Simulation summary

(0001) surface of β-Si₃N₄ covered with NH₂ (6.0 nm⁻²) and NH (6.0 nm⁻²), reaction N-H* + Mg(EtCp)2 → N-Mg(EtCp)* + EtCpH (first ligand exchange), cell area 1.50 nm² / HSE06-D3(BJ)//r2SCAN+rVV10 (remark: not checked against measurements; includes a rearrangement after desorption) / gaseous product desorption energy -0.03 eV